According to PET-MAD-S 1.6 (machine-learned potential), InGaAs2 (P3m1) (+3% biaxial strain in the (11-20) plane) has a strain energy of 16.91 meV/atom and an average in-plane stress (σ$_{xx}$ + σ$_{yy}$)/2 (tensile > 0) of 3.420 GPa. According to rigid-ion Morse (force field), Ba3ZrTi2O9 (P4/mmm) (-3.6% biaxial strain in the (001) plane, other dimensions held) has a strain energy of 49.03 meV/atom and an average in-plane stress (σ$_{xx}$ + σ$_{yy}$)/2 (tensile > 0) of -17.91 GPa. According to PET-OMAD-S (machine-learned potential), TiSO$_5$ (Pnma) ((001) plane strained biaxially by +1.6%, remaining dimensions unchanged) has a strain energy of 5.187 meV/atom and an average in-plane stress (σ$_{xx}$ + σ$_{yy}$)/2 (tensile > 0) of 3.693 GPa. According to PET-OMAD-S+D3(BJ) (machine-learned potential), magnesium zirconium tantalum oxide (MgZrTa$_2$O$_8$) (Cm) ((001) plane strained biaxially by +3%) has a strain energy of 18.71 meV/atom and an average in-plane stress (σ$_{xx}$ + σ$_{yy}$)/2 (tensile > 0) of 8.078 GPa.